formula & case & theory & remark & result \\
\hline
gas-phase reaction GaF3 + NH3 → GaF2(NH2) + HF & - & PBE0-D3(BJ) & not checked against measurements & ΔH(298 K) of reaction 16.3 kJ/mol; reaction entropy at 298 K and 1 bar 3 J/(mol K) \\
amorphous In-Ga-Zn oxide (In:Ga:Zn = 2:1:2) & O atom (bonded to 2 In and 2 Zn; 3.49 Å from the defect) at an O vacancy holding one H (charge +1; as H on metal; the missing O was bonded to 3 In and 1 Zn; nearest metals Zn at 1.8 Å, In at 2.2 Å, In at 2.4 Å, In at 2.6 Å and In at 3.2 Å) & HSE06 on r²SCAN geometries & such values missed their lab check; a learned potential made the glass & C_Q(¹⁷O) 3.89 MHz \\
electron-attachment-induced fragmentation of gaseous Cu(O2CH) into O2CH⁻ and a neutral copper atom & - & B2GP-PLYP-D3(BJ)//ωB97X-D3(BJ) & not checked against measurements & reaction threshold energy from thermochemistry at 0 K 0.09 eV \\
α-Al2O3(0001)-supported Cu_5 cluster (bare support) & unreacted on the surface & GGA-PBEsol & the same calculation in r2SCAN+rVV10 missed its lab check; the flat form isn't level & energy of the heaped or upright form less the flat-lying form 0.30 eV \\